Simulation summary

orthorhombic TiNbW₂Al₁₂ [Pmmm], neutral antisite Ti on the Al sublattice (site 4 of 6), relative to the pure elements, supercell of 32 atoms | PET-OMat-S (machine-learned potential) | defect formation energy 0.3 eV
orthorhombic In₂Al₂NP₃ [Pmm2], neutral Al vacancy, relative to the pure elements, supercell of 32 atoms | r²SCAN (remark: doubtful) | defect formation energy 5.7 eV
Au8In [C2/m], neutral Au vacancy (site 2 of 3), 27-atom cell, In-rich | GAM (remark: doubtful: it includes the strain energy of another functional's geometry) | defect formation energy 0.2 eV
triclinic Li₂TlMnBr₆ [P-1], neutral Br vacancy (site 2 of 3), relative to the pure elements, supercell of 30 atoms | PET-OMat-S (machine-learned potential) | defect formation energy 0.8 eV
Ga2Al2P3As [C2], neutral Al vacancy, 32-atom cell, from the pure elements | LDA (remark: doubtful: it includes the strain energy of another functional's geometry) | defect formation energy 4.6 eV
tetragonal CuGa₂Te₄ [I-42m], neutral Cu vacancy, relative to the pure elements, supercell of 35 atoms | PET-OMat-S (machine-learned potential) | defect formation energy 0.8 eV
monoclinic Zr₃MoRu₂Si₃ [Cm], neutral Si vacancy (next to 1 Mo, 2 Ru and 6 Zr), relative to the pure elements, supercell of 27 atoms | HSE06 (remark: doubtful: it includes the strain energy of another functional's geometry) | defect formation energy 4.3 eV
tetragonal InGaB₂N₄ [I-42m], neutral B vacancy, relative to the pure elements, supercell of 32 atoms | PBEsol | defect formation energy 6.1 eV
HfZr2Se3Te3 [P3m1], neutral Te vacancy (site 2 of 3), 36-atom cell, from the pure elements | r²SCAN (remark: doubtful: it includes the strain energy of another functional's geometry) | defect formation energy 2.9 eV
rhombohedral Ba₂Pd₆GaAs [R-3m], neutral Pd vacancy, relative to the pure elements, supercell of 30 atoms | HSE06 (remark: doubtful: it includes the strain energy of another functional's geometry) | defect formation energy 1.2 eV
trigonal Hf₃PtAl₃Ge₂ [P31m], neutral antisite Ge on the Al sublattice, relative to the pure elements, supercell of 27 atoms | r²SCAN | defect formation energy 1.2 eV
monoclinic MgHg₂Zn₂Te₅ [Cm], neutral antisite Zn on the Hg sublattice (site 1 of 2), relative to the pure elements, supercell of 30 atoms | PBEsol | defect formation energy -0.6 eV
monoclinic TaW₃SSe₇ [Cm], neutral Se vacancy (site 3 of 7), relative to the pure elements, supercell of 24 atoms | optB88-vdW (remark: doubtful: it includes the strain energy of another functional's geometry) | defect formation energy 2.3 eV
trigonal CaYPd₈B₂ [P-31m], neutral B vacancy, relative to the pure elements, supercell of 36 atoms | r²SCAN | defect formation energy 0.9 eV
hexagonal Ni₃ZnSi₂ [P6/mmm], neutral Si vacancy, relative to the pure elements, supercell of 36 atoms | HSE06 (remark: doubtful: it includes the strain energy of another functional's geometry) | defect formation energy 3.0 eV
SrSnO3 [P21/m], neutral O vacancy (site 1 of 3), 30-atom cell, from the pure elements | PBEsol | defect formation energy 2.5 eV